DFT results

According to PBEsol on HSE06 geometries, an O dangling bond (backed by one Si) (charge -1; 7.5 Å into the amorphous SiO2 from the interface; nearest its centre are O at 0.0 Å, Si at 1.5 Å and O at 2.7 Å) in a stack of SiO$_2$/Si(001) stack (structure 4) (remark: atoms' shifts narrowly missed their lab check; one small model of the interface) has an initial-state contribution to the defect-induced O 1s binding-energy shift of an atom 3.3 Å from the defect's center of -0.88 eV, an initial-state contribution to the defect-induced O 1s binding-energy shift of an atom 3.5 Å from the defect's center of -0.56 eV, an initial-state contribution to the defect-induced Si 2p binding-energy shift of an atom 3.6 Å from the defect's center of -1.05 eV, an initial-state contribution to the defect-induced Si 2p binding-energy shift of an atom 3.7 Å from the defect's center of -0.80 eV, an initial-state contribution to the defect-induced Si 2p binding-energy shift of an atom 3.9 Å from the defect's center of -1.03 eV and an initial-state contribution to the defect-induced O 1s binding-energy shift of an atom 3.9 Å from the defect's center of -0.86 eV.
According to PBEsol on r2SCAN geometries, interstitial O (4.3 Å into the amorphous HfO2 from the electrode's outer plane; nearest its centre are O at 0.0 Å, Hf at 1.9 Å and Hf at 1.9 Å) in a stack of amorphous HfO2 between TiN(001) electrodes with 5.2 more O per nm² (remark: atoms' shifts narrowly missed their lab check; one small model of the interface; the stack has a lower, rebuilt form; includes a wider rearrangement of the stack; atoms move off their sites) has an initial-state O 1s core-level shift (CLS) in binding energy due to the defect for a single atom at 3.0 Å from its centre (3rd highest in value of 3 inequivalent sites there) of -0.19 eV, a change in O 1s binding energy on introducing the defect (initial-state model, single-atom value, 2nd highest among 3 kinds of site 3.0 Å from the defect centre) of -0.13 eV, a defect-induced O 1s core-level binding energy shift (initial-state approximation, single atom at 3.0 Å from the defect centre, highest-valued of 3 groups there) of -0.05 eV, an initial-state contribution to the defect-induced O 1s binding-energy shift of an atom 3.1 Å from the defect's center of -0.13 eV, an initial-state contribution to the defect-induced O 1s binding-energy shift of an atom 3.2 Å from the defect's center of 0.03 eV and a defect-induced initial-state O 1s binding-energy shift averaged over 2 atoms 3.4 Å from the defect center of -0.07 eV.
According to PBEsol on HSE06 geometries, interstitial C (charge 0; 1.0 Å into the amorphous SiO2 from the interface at the Si face (0001) of 4H-SiC; nearest its centre are C at 0.0 Å, H at 1.1 Å and O at 1.5 Å) in a stack of SiO$_2$ on the polar planes of SiC (4H polytype) (remark: atoms' shifts narrowly missed their lab check; one small model of the interface; a bond of the stack has broken) has an initial-state contribution to the defect-induced O 1s binding-energy shift of an atom 1.5 Å from the defect's center of 0.01 eV, an initial-state contribution to the defect-induced Si 2p binding-energy shift of an atom 1.8 Å from the defect's center of -0.66 eV, an initial-state contribution to the defect-induced Si 2p binding-energy shift of an atom 2.0 Å from the defect's center of 0.57 eV, an initial-state contribution to the defect-induced Si 2p binding-energy shift of an atom 2.6 Å from the defect's center of -0.46 eV, an initial-state contribution to the defect-induced C 1s binding-energy shift of an atom 2.7 Å from the defect's center of -0.24 eV and an initial-state contribution to the defect-induced O 1s binding-energy shift of an atom 2.7 Å from the defect's center of -0.15 eV.
At the PBEsol on HSE06 geometries level, an O vacancy (charge +2; 3.1 Å into the amorphous SiO2 from the interface; nearest its centre are O at 1.3 Å, O at 2.0 Å and Si at 2.2 Å) in a stack of amorphous HfO$_2$/amorphous SiO$_2$ heterostructure (remark: atoms' shifts narrowly missed their lab check; one small model of the interface; includes a wider rearrangement of the stack) shows an initial-state contribution to the defect-induced O 1s binding-energy shift of an atom 3.5 Å from the defect's center of 1.59 eV, an initial-state contribution to the defect-induced Si 2p binding-energy shift of an atom 3.5 Å from the defect's center of 0.85 eV, an initial-state contribution to the defect-induced O 1s binding-energy shift of an atom 3.6 Å from the defect's center of 0.56 eV, a change in O 1s binding energy on introducing the defect (initial-state model, single atom, lower in value of 2 kinds of site 3.7 Å from the defect centre) of 0.36 eV and a defect-induced O 1s BE shift without final-state effects (one atom 3.7 Å from the defect center, higher signed value of the 2 site types there) of 0.70 eV.
According to PBEsol on HSE06 geometries, an O vacancy (charge +2; 4.4 Å into the amorphous Al2O3 from the interface; nearest its centre are O at 1.6 Å, Al at 1.8 Å and Al at 1.9 Å) in a stack of amorphous Al$_2$O$_3$/amorphous SiO$_2$ heterostructure (remark: atoms' shifts narrowly missed their lab check; one small model of the interface; includes a wider rearrangement of the stack) has an initial-state contribution to the defect-induced O 1s binding-energy shift of an atom 1.6 Å from the defect's center of 2.37 eV, an initial-state contribution to the defect-induced Al 2p binding-energy shift of an atom 1.8 Å from the defect's center of 1.41 eV, an initial-state contribution to the defect-induced Al 2p binding-energy shift of an atom 1.9 Å from the defect's center of 1.40 eV, an initial-state contribution to the defect-induced O 1s binding-energy shift of an atom 2.1 Å from the defect's center of 1.41 eV, an initial-state contribution to the defect-induced Al 2p binding-energy shift of an atom 2.4 Å from the defect's center of 2.17 eV and an initial-state contribution to the defect-induced O 1s binding-energy shift of an atom 2.5 Å from the defect's center of 1.43 eV.